Simulation summary

| Compound | Symmetry | Case | Functional | Remark | Result |
|---|---|---|---|---|---|
| InGa3S4 | R3m, #160 | - | HSE06+D3 | - | calculated minimum direct energy gap 2.271 eV |
| TiFeCoIn | F-43m | - | r²SCAN | - | density of states within about 0.2 eV of the Fermi energy 0.238 states/eV per atom; average electron speed at the Fermi level 1.827 10⁵ m/s |
| Mn3In2Si | Cmmm | - | GGA-PBEsol | doubtful: the cells may differ in a second way, such as a distortion that only some of them made, so their differences needn't come from the stated change | magnetic moment per atom 1.3 Bohr magnetons per atom |
| Ba4Pd | Pm-3m, #221 | - | HISS | - | calculated E_g 0.0 eV |
| GeCO4 | I-4, #82 | - | vdW-DF2 | - | electron effective mass 0.65 m_e |
| Sr6SbP5 | P31m, #157 | in the Ca6SbP5 lattice | BLYP | doubtful: the gap is so narrow that the bands may be inverted | electron effective mass 0.29 m_e |
| Pb3Cl4Br2 | P-3m1 | - | vdW-DF-cx | - | calculated minimum direct energy gap 3.058 eV |
| K2Cu2STe | Amm2, #38 | - | HSE | - | volume 32 Å³ per atom |
| NbTaV2C4 | C2/m, #12 | - | PET-OMat-S (machine-learned potential) | - | lowest ω_opt(Γ) (< 0 if imaginary) 119.0 cm-1 |
| β-Sn | I41/amd | +6.75% shear strain between [110] and [001] | optB86b-vdW | - | density of states within about 0.2 eV of the Fermi energy 0.504 states/eV per atom; average electron speed at the Fermi level 12.15 10⁵ m/s; energy relative to the unstrained structure 7.141 meV/atom; τ_shear 1.282 GPa |
| Tl2WBr6 | Fm-3m, #225 | biaxially strained by -3% in the (111) plane | r2SCAN+SOC | - | density of states within about 0.2 eV of the Fermi energy 0.932 states/eV per atom; energy relative to the unstrained structure 7.705 meV/atom; mean biaxial stress (tension positive) -1.491 GPa |
| Mg2Cd2ZnS5 | R3m | - | GGA-PBEsol | - | volume 18 Å³ per atom |
| Co3Rh5 | P4/mmm, #123 | - | MACE-MPA-0 (machine-learned potential) | - | volume 13 Å³ per atom |
| Au4Ga3Bi3 | P3m1 | - | PET-OMAD-S (machine-learned potential) | - | volume 23 Å³ per atom |
| LaPdCuZn | R3m, #160 | - | HISS+SOC | - | density of states within about 0.2 eV of the Fermi energy 0.465 states/eV per atom; average electron speed at the Fermi level 6.119 10⁵ m/s |
| In6P4SbAs | C222, #21 | - | HSE | - | enthalpy of formation -0.3 eV/atom |
| Mg4Pb | P-3m1, #164 | - | LDA | - | density of states within about 0.2 eV of the Fermi energy 0.396 states/eV per atom |
| Zn4P2BrCl | I-4, #82 | - | GGA-PBEsol | - | volume 22 Å³ per atom |
| BiOBr | - | atomically thin sheet | r²SCAN | - | IP 7.6 eV |
| K3Ca2F7 | I4/mmm, #139 | - | r²SCAN | - | enthalpy of formation -3.6 eV/atom |
| Sc2Pd2Sn | P4/mbm | - | MS-PBEl | - | density of states within about 0.2 eV of the Fermi energy 0.565 states/eV per atom |
| RuNi2Si4 | R-3m, #166 | - | RPA@r2SCAN | - | enthalpy of formation -0.2 eV/atom |
| HfZrMoS6 | P-31c, #163 | - | rev-vdW-DF2 | doubtful: the cells may be in different spin or electronic states, so their differences needn't come from the stated change | magnetic moment per atom 0.2 Bohr magnetons per atom |
| Hg6S2SeTe3 | P3m1, #156 | - | GGA-PBEsol | - | enthalpy of formation -0.1 eV/atom |
| Zr2FeRh | Fm-3m | - | MACE-MPA-0 (machine-learned potential) | - | bulk modulus K 146 GPa |
| InGaB2As4 | Cm, #8 | - | GGA-PBEsol | - | 193 nm extinction coefficient 2.765 |
| Cd3SbBr3 | Pm-3m, #221 | biaxially strained by -1.2% in the (111) plane | r²SCAN | - | a-axis lattice constant 5.822 angstrom; density 5.881 g/cm³; mean nearest-neighbour distance 2.911 angstrom; minimum first-shell coordination distance d_min of Cd 2.911 angstrom; first-shell Cd bond distance (max.) 2.911 angstrom; out-of-plane strain normal to (111) 1.286 % |
| NbCrW | P-4m2, #115 | - | PET-OMat-S (machine-learned potential) | - | elastic constant C44 70.96 GPa; Poisson's ratio from the Hill-averaged bulk and shear moduli 0.366; longitudinal acoustic velocity (polycrystalline average) 5.240 km s⁻¹; speed of sound (shear waves, polycrystal) 2.408 km s⁻¹; Θ_D (elastic) 321.3 K |
| IrPtCo6Si4 | Pm, #6 | - | PBEsol+DMFT | - | largest screened d-shell local moment in the paramagnetic phase 0.367 Bohr magnetons; maximum instantaneous local moment of a d shell 1.420 Bohr magnetons; ratio of the quasiparticle effective mass to the band mass 1.544 |
| PbSn2Se3 | Immm, #71 | - | r²SCAN | - | density 6.745 g/cm³; mean nearest-neighbour distance 3.008 angstrom; a-axis lattice constant 4.289 angstrom; b 6.072 angstrom; c 12.88 angstrom; mean distance d_avg of the 6 nearest atoms from the Se site 3.036 angstrom |
| MgNi2O3 | C2/m, #12 | - | r²SCAN | doubtful: two programs disagree under PBEsol | enthalpy of formation -1.8 eV/atom |
| LaB4C4 | P-6m2, #187 | +2.4% biaxial (0001) strain at constant perpendicular cell length | GGA-PBEsol | - | density of states within about 0.2 eV of the Fermi energy 0.444 states/eV per atom; energy relative to the unstrained structure 23.56 meV/atom; mean biaxial stress (tension positive) 11.82 GPa |